Rb2P3N3 (#69) / r2SCAN / avg. NN distance (P): 1.552 Å